First-principles data

rev-vdW-DF2 run on elementary step cyclo[C(CH2CH3)CH2CH2CH2CH2CH2]* → cyclo[C(CH2CH3)CH2CH2CH2CH2CH]* + H* on the Ru(10-15) surface (remark: not checked against measurements) finished: energy of reaction with all species adsorbed separately = -0.71 eV
DFT-PBEsol run on Mn at the fcc Cu Σ27(115)[1-10] symmetric tilt grain boundary, one segregated atom for every 1.00 nm² of boundary (remark: the same calculation in r2SCAN missed its lab check) finished: solute binding energy at the most stable site relative to a substitutional site in bulk Cu, negative if bound = -0.19 eV
r²SCAN molecular dynamics run on Cl-passivated Si(111) (one Cl per top-layer Si), recoil ejection of SiCl from the surface, kick 25° from the outward normal at a random open azimuth to the group SiCl as a whole, which has 3 Si-Si bonds to the surface and whose Si lies 2.06 Å below the highest atom, 1.15 nm² cell at 0 K, one trajectory after a recoil of 9.819 eV finished: normal kinetic energy of SiCl at 115.02 fs = 1.29 eV, normal kinetic energy of SiCl at 142.56 fs = 0.82 eV, normal kinetic energy of SiCl at 176.41 fs = 0.59 eV, normal kinetic energy of SiCl at 214.72 fs = 0.58 eV
ωB97X-D3(BJ) run on gaseous MnOF2⁺, triplet, cation of: difluorooxomanganese finished: harmonic vibrational wavenumber (mode 1 of 6, in increasing order) = 131 cm^-1, harmonic vibrational wavenumber (mode 2 of 6, in increasing order) = 203 cm^-1, harmonic vibrational wavenumber (mode 3 of 6, in increasing order) = 261 cm^-1, harmonic vibrational wavenumber (mode 4 of 6, in increasing order) = 696 cm^-1, harmonic vibrational wavenumber (mode 5 of 6, in increasing order) = 835 cm^-1, harmonic vibrational wavenumber (mode 6 of 6, in increasing order) = 902 cm^-1
ωB97M-V//ωB97X-D3(BJ) run on gas-phase dissociation SnMeI3⁺ → SnMeI2⁺ + I (remark: not checked against measurements) finished: dissociation energy D_0 = 0.80 eV
harmonic transition-state theory on r²SCAN+rVV10//rev-vdW-DF2 run on splitting of CCHCHCCHO* into co-products CCHCHC* and HCO* on the (111) face of iridium (remark: the same calculation in rev-vdW-DF2 missed its lab check on barriers) finished: log₁₀ of the forward rate constant k_f (s⁻¹) at 200 °C = 6.8, log₁₀ of the forward rate constant k_f (s⁻¹) at 300 °C = 7.9, log₁₀ of the forward rate constant k_f (s⁻¹) at 400 °C = 8.7, log10 k_b (s⁻¹ per site, unit coverages) at 300 °C = 3.5
HSE06 on r²SCAN geometries run on a-In–Ga–Zn–O with cation ratio In:Ga:Zn = 4:2:3, O atom (bonded to 1 In and 3 Zn; 2.68 Å from the defect) at an O vacancy (charge 0; the missing O was bonded to 3 In; nearest metals In at 1.5 Å, In at 2.1 Å, In at 2.5 Å, Zn at 2.8 Å and Zn at 3.3 Å) (remark: such values missed their lab check; a learned potential made the glass) finished: ¹⁷O QCC (C_Q) = 0.96 MHz
RPBE//rev-vdW-DF2 run on dissociation of adsorbed cyclo[CH(SiCl)CHCHCHCH] into adsorbed Cp and SiCl on the Si-terminated (112) surface of tetragonal MoSi2 (remark: the surface itself rearranges) finished: energy barrier for the surface reaction from the adsorbed initial state = 0.75 eV
HSE06-D3(BJ)//r²SCAN+rVV10 run on otherwise clean Si0.5Ge0.5(001)-(2×1) strained to the Si lattice constant (−2.0%), reaction PH* → P* + H* (decomposition of an adsorbed fragment; the group's H moves to a surface Ge atom that is bonded to its site) bridging neighbouring atoms of two dimers in one row (Si and Si), 2.36 nm² simulation cell (remark: not checked against measurements; one random arrangement of the alloy; the reference surface relaxed to a lower form) finished: reaction energy ΔE = 0.48 eV, reaction energy to the product at the most stable site found = -0.25 eV
PBE0-D3(BJ) run on gas-phase reaction CH3CH(CH3)NH2 → CH3CHCH2 + NH3 finished: magnitude of the imaginary vibrational wavenumber at the saddle point = 920 cm^-1, TS C···H distance (bond cleavage) = 1.78 Å, TS C···N distance (bond cleavage) = 1.577 Å, TS N···H distance (bond formation) = 1.12 Å
r²SCAN with semicore states run on InGaZnO4 (amorphous), Zn atom (bonded to 5 O at 1.95 to 2.18 Å), quenched sample no. 4, free of defects (remark: such values missed their lab check; a learned potential made the glass) finished: ⁶⁷Zn quadrupole coupling C_Q (eQV_zz/h) = -17.4 MHz
DFT (r2SCAN) run on a-In–Ga–Zn–O with cation ratio In:Ga:Zn = 2:1:1, O atom (bonded to 1 In, 2 Ga and 1 Zn at 1.83 to 2.25 Å), quenched sample no. 6, free of defects (remark: such values missed their lab check; a learned potential made the glass) finished: ¹⁷O QCC (C_Q) = 3.59 MHz, asymmetry parameter η of the electric field gradient tensor = 0.84